First-principles data

Calculations on AgCd<sub>2</sub>InSe<sub>4</sub> (#121) with HSE06 hybrid DFT yield a calculated E<sub>g</sub>^dir of 1.19 eV and a bandgap calculated with spin–orbit coupling (SOC) of 1.11 eV. With HSE06 hybrid DFT, we obtain for AlGeO3 (P-31m) a calculated E<sub>g</sub>^dir of 4.99 eV. With HSE06 hybrid DFT, we obtain for BaLaCuSe3 (Pnma) a calculated E<sub>g</sub>^dir of 1.98 eV and a bandgap calculated with spin–orbit coupling (SOC) of 1.88 eV. With r2SCAN meta-GGA, we obtain for MnO(SeO4) (C2/c) a calculated E<sub>g</sub>^dir of 1.05 eV.